Calculated properties

Crystal  System  Functional  Remark  Rh 3d5/2 core-electron binding energy (CEBE) from EF on a scale anchored to one measured line [eV]  Rh 3d5/2 core-level shift with respect to the substrate line [eV]  ΔBE_initial(Rh 3d5/2) vs. substrate peak [eV]  Final-state (screening) contribution to the Rh 3d5/2 binding energy shift from the substrate line [eV]
bare Rh(111) surface  surface Rh atom (bonded to 9 Rh, and to P of the adsorbate; 0.2 Å above the adsorbate-free surface's top heavy atom) beside intact adsorbed PH3, adsorption density 1.01 nm⁻²  r²SCAN ΔSCF on r²SCAN+rVV10 geometries  its lab check passed, but had no case like this; at best metastable, as a reacted form is lower  307.33  0.11  -0.23  0.34